Simulation summary

HSE06 on r2SCAN+rVV10 geometries predicts that a Pca2_1 Hf0.5Zr0.5O2 (001) slab in vacuum (6 cation layers) (polar axis c, Hf and Zr in alternate planes, at +3% biaxial strain, bare, faces named by its polarization as cut) (remark: not checked against measurements; the film left that phase as it relaxed, and what it became depends on the search; the k-mesh can miss a band edge) has an IP of the P+ surface of 8.31 eV, an ionization potential of the negatively polarized surface of 8.31 eV, an electron affinity χ of the positively poled surface of 3.31 eV, an Eea (negatively polarised face) of 3.31 eV and a theoretical E_gap (counting any surface states) of 5.0 eV.
r2SCAN+rVV10 predicts that a t-HfO2 (112) slab in vacuum (P42/nmc, 16 cation layers) (pristine surface, fixed symmetry, indexed using lattice parameters 3.6, 3.6 and 5.2 Å) (remark: the same calculation in HSE06 missed its lab check; keeps its phase only while its symmetry is held; the k-mesh can miss a band edge) has a mean bulk-based ionization potential (IP) of the top and bottom surfaces of 6.14 eV.
r2SCAN+rVV10 predicts that an m-ZrO2 (-101) slab in vacuum (P21/c, 8 cation layers) (HCl coverage of 1 per 35 Å² on each side) (remark: the same calculation in HSE06 missed its lab check; sensitive to the arrangement of H; the k-mesh can miss a band edge) has a mean bulk-based ionization potential (IP) of the top and bottom surfaces of 8.15 eV.